When tetragonal YSc2InN4 (I-4m2) is calculated with PBEsol, the atomic volume is 12.3 Å^3/atom. We ran mBEEF on hexagonal VWPt6 (P-6m2) and found that its atomic volume is 14.4 Å^3/atom. When monoclinic AlInGaBAs4 (Pm) is calculated with r²SCANh+SOC, the atomic volume is 21.4 Å^3/atom. We ran HSE06 on CsK2As (Fm-3m) and found that its atomic volume is 36.1 Å^3/atom.